Computed values

| Compound | Case | Functional | Result |
|---|---|---|---|
| water-solvated [Zn(C₂H₃O₂)₂(H₂O)₄] complex | octahedral, singlet, ligand bound by 2 carboxyl O; ligand, in any protonation state: acetate | B3LYP-D4/C-PCM with no outer waters | O–H bond length of the H with the most positive partial charge 0.971 Å; vibrational ZPE 520.7 kJ mol⁻¹; CN of Zn 6 |
| [MoF(OH)₄(H₂O)]⁻(aq) | distorted octahedral, triplet | B3LYP-D4/C-PCM with no outer waters | O–H bond length of the H with the most positive partial charge 0.971 Å; vibrational ZPE 204.0 kJ mol⁻¹; CN of Mo 6 |